DFT results

compound	space group	case	theory	δIS (Ru, rel. to Ru metal) [mm/s]	Ru Mössbauer quadrupole coupling constant e²qQ [mm/s]	EFG Vzz (Ru) [×10²¹ V/m²]	quadrupole asymmetry parameter for ruthenium
Y2RuAl3	P63/mmc	99Ru Mössbauer spectrum	r²SCAN	-0.27	0.09	1.20	0.00
Al3Mg2Ru	P63/mmc, hexagonal	99Ru Mössbauer parameters	r²SCAN	-0.30	-0.11	-1.42	0.00
Al3FeRu2	P4/mmm, tetragonal	99Ru Mössbauer parameters	r²SCAN	-0.42	-0.14	-1.77	0.67
Ge2PdRuSr	I-4m2, tetragonal	99Ru Mössbauer parameters	r²SCAN	-0.53	-0.24	-3.12	0.00